DFT results

At the rVV10 level, tetragonal TiFe2In in P4/mmm shows a mean atomic volume of 14.3 Å^3/atom.